DFT results

| crystal | system | theory | result |
|---|---|---|---|
| Bi2Sb4Te9 | neutral Sb vacancy (site 1 of 4) in a sheet, 30-atom cell | DFT-r2SCAN | height difference Δz between the highest and lowest atoms 7.522 Å; mean outward displacement of first-shell atoms from the defect site -0.021 Å; largest host-atom relaxation distance 0.289 Å |
| Sn2SeS3 | neutral antisite Sn on the Se sublattice (SnSe) in a sheet, 36-atom cell | DFT-PBE | height difference Δz between the highest and lowest atoms 4.052 Å; mean outward displacement of first-shell atoms from the defect site 0.155 Å; largest host-atom relaxation distance 0.725 Å |
| Ga6TeSe5 | neutral Se vacancy (site 3 of 3) in a sheet, 36-atom cell | DFT-PBEsol | height difference Δz between the highest and lowest atoms 5.071 Å; mean outward displacement of first-shell atoms from the defect site -0.278 Å; largest host-atom relaxation distance 0.331 Å |
| tungsten difluoride dioxide | neutral F monovacancy (VF) in a sheet, 20-atom cell | DFT-PBEsol | height difference Δz between the highest and lowest atoms 4.009 Å; mean outward displacement of first-shell atoms from the defect site 0.305 Å; largest host-atom relaxation distance 0.396 Å |
| BiSbSe2Te | neutral antisite Bi on the Te sublattice (BiTe) (next to 4 Bi and 2 Sb) in a sheet, 20-atom cell | DFT (LDA) | height difference Δz between the highest and lowest atoms 7.210 Å; mean outward displacement of first-shell atoms from the defect site -0.006 Å; largest host-atom relaxation distance 0.119 Å |
| palladium disulfide | neutral Pd monovacancy (VPd) in a sheet, 24-atom cell | DFT-r2SCAN | height difference Δz between the highest and lowest atoms 1.302 Å; mean outward displacement of first-shell atoms from the defect site -0.086 Å; largest host-atom relaxation distance 0.158 Å |
| GeAsSe | neutral Ge monovacancy (VGe) (site 1 of 2) in a sheet, 24-atom cell | DFT-r2SCAN | height difference Δz between the highest and lowest atoms 3.646 Å; mean outward displacement of first-shell atoms from the defect site -0.553 Å; largest host-atom relaxation distance 0.919 Å |
| WNbTe4 | neutral antisite Nb on the Te sublattice (NbTe) (next to 2 Nb and 1 W) in a sheet, 36-atom cell | DFT-r2SCAN | height difference Δz between the highest and lowest atoms 4.156 Å; mean outward displacement of first-shell atoms from the defect site -0.082 Å; largest host-atom relaxation distance 0.302 Å |
| WMoS4 | Bi incorporated on the Mo sublattice (BiMo) in a sheet, 25% Bi | DFT-PBEsol | height difference Δz between the highest and lowest atoms 3.162 Å; avg. dopant–NN distance (6 neighbors) 2.687 Å; relative variation of the area per atom 7.341 % |
| zinc indium sulfide | neutral In monovacancy (VIn) (4-fold site) in a sheet, 28-atom cell | DFT (LDA) | height difference Δz between the highest and lowest atoms 9.162 Å; mean outward displacement of first-shell atoms from the defect site -0.383 Å; largest host-atom relaxation distance 0.609 Å |
| HfSTe | neutral Hf vacancy in a sheet, 36-atom cell | DFT-PBE | height difference Δz between the highest and lowest atoms 3.405 Å; mean outward displacement of first-shell atoms from the defect site 0.251 Å; largest host-atom relaxation distance 0.251 Å |
| molybdenum dibromide dioxide | Cl incorporated on the O sublattice (ClO) (site 2 of 2) in a sheet, 12.5% Cl | DFT-PBE | height difference Δz between the highest and lowest atoms 4.908 Å; ⟨dNN⟩ at the dopant site 2.501 Å; relative variation of the area per atom 3.135 % |